Simulation summary

Formula & Case & Functional & Ge-N Wiberg bond order (bond to the leaving group) & IAO charge on the central Ge atom [e] & Leaving N atom charge (IAO) [e] & Wiberg bond index of the forming Ge–O bond \\
\hline
second transition state in the aqueous cleavage of the Ge-N bond of Ge(OH)3-NHGeH3 (a cluster model of germanium oxynitride) by H2O2 (keeping its O-O bond) & 3 further explicit waters, etchant at 1 mol/L, associative path; at this point: Ge-O forms and 3 H transfers & ωB97M-V/SMD//B3LYP-D4 & 0.46 & 1.64 & -0.85 & 0.44 \\